First-principles data

crystal & space group & functional & remark & result \\
\hline
tetragonal BiOCl (001)/cubic GaAs (110) & - & r2SCAN+rVV10 & - & work of separation per unit area 0.272 J m-2; shortest distance across the interface 3.08 Å; interface dipole 0.0728 eV \\
tetragonal TiAl$_3$ (112)/tetragonal Sr$_3$SiO$_5$ (110) & - & r2SCAN+rVV10 & - & shortest distance across the interface 1.83 Å; interface dipole 2.44 eV \\
hexagonal NiSb (10-10)/zinc-blende AlSb (110) & - & r2SCAN+rVV10 & this method failed a lab check: work of separation & work of separation per unit area 0.814 J m-2 \\
TbCr$_2$Si$_2$C & P4/mmm & r2SCAN meta-GGA & - & formation enthalpy -0.46 eV per atom \\